Simulation summary

MnIrS3 (space group R-3) by r2SCAN meta-GGA -> Mn c-axis RMS displacement at 298 K 0.095 Å, square root of the mean-square displacement (MSD) of Mn along an axis normal to c at 298 K 0.084 Å, Ir c-axis RMS displacement at 298 K 0.076 Å, square root of the mean-square displacement (MSD) of Ir along an axis normal to c at 298 K 0.066 Å, S c-axis RMS displacement at 298 K 0.083 Å, square root of the mean-square displacement (MSD) of S along an axis normal to c at 298 K 0.078 Å